DFT results

* clean Ru(10-10) slab, etch step SF6(g) → 2 F (each on 2 Ru) + SF4 (on 1 Ru), where the SF4 is held only through its F, with no bond from its S to the surface (SF6 breaking its S-F bond), A = 0.92 nm² per surface cell: r²SCAN+rVV10 (remark: r2SCAN+rVV10's magnetism here may be an artefact) Bader charge of the reacting S atom at the transition state 3.54 e, Bader charge of the reacting F atom at the transition state -0.61 e